Computed values

Nb$_2$PdSe$_6$ (C2/m), +1.5% biaxial strain in the (100) plane by r2SCAN+D3(BJ) -> DOS within ~0.2 eV of E$_F$ 0.538 states/eV per atom, E(ε) − E(0) 2.015 meV atom⁻¹, half-trace of the in-plane stress tensor (compression negative) 1.006 GPa
La$_2$SbSe (Fd$\bar{3}$m) by DFT-PBEsol -> V/N 30 A^3/atom
AlPtCr (P6$_3$/mmc) by vdW-DF-cx (remark: not the ground state) -> magnetic moment per atom 1.1 Bohr magnetons per atom
FeMnGe (Pmmn), +1.6% biaxial strain in the (001) plane by DFT (LDA) -> E(ε) − E(0) 5.893 meV atom⁻¹, half-trace of the in-plane stress tensor (compression negative) 4.758 GPa
Rb3CrTe4 (I-43m), -1.5% biaxial strain in the (001) plane by DFT-HSE06 -> calculated bandgap 0.0 eV
C22H10Cl4N2 (P-1), at 2 GPa by PBEsol+D3(BJ) (remark: doubtful) -> hole conductivity effective mass (directional harmonic mean) 1.757 m0
Ni$_3$RuSiGe (P$\bar{6}$m2) by RPA@r2SCAN -> ΔE$_f$ -0.2 eV/atom
CdPb$_3$SSe$_3$ (Imm2), +1% uniaxial strain along [100] by r2SCAN+rVV10 -> V/N 27 A^3/atom
MnPt2Al (Cmmm), +2% biaxial strain in the (010) plane by DFT-HSE06 (remark: not the ground state) -> calculated bandgap 0.0 eV
Ba3V2O8 (R-3m), -1% uniaxial strain along [1-100] by DFT-r2SCAN -> photon energy at which the absorption coefficient reaches 10 μm⁻¹ 4.353 eV, reflectance R at λ = 589 nm 12.94 %, refractive index at 589 nm 2.124, extinction coefficient at 589 nm 0.000, refractive index at 193 nm 2.151, extinction coefficient at 193 nm 0.956
SnAg (R$\bar{3}$m) by revTPSS -> ΔE$_f$ 0.0 eV/atom
Cd3SbBr3 (Pm-3m) by N12 -> reflectance R at λ = 589 nm 29.28 %, refractive index at 589 nm 2.869, extinction coefficient at 589 nm 1.121, refractive index at 193 nm 1.387, extinction coefficient at 193 nm 1.169
CuNi$_6$Mn (P4/mmm) by MACE-MPA-0 (machine-learned potential) -> V/N 11 A^3/atom
La2Y3LuO9 (P3m1), -1.2% uniaxial strain along [0001] by DFT-r2SCAN -> E(ε) − E(0) 0.862 meV atom⁻¹, uniaxial stress (tension positive) -1.401 GPa
Ta4AuC2P (P-6m2) by PET-MAD-S 1.6 (machine-learned potential) -> V/N 14 A^3/atom
Cr$_2$VHfN$_2$ (Amm2) by optB86b-vdW -> magnetic moment per atom 0.2 Bohr magnetons per atom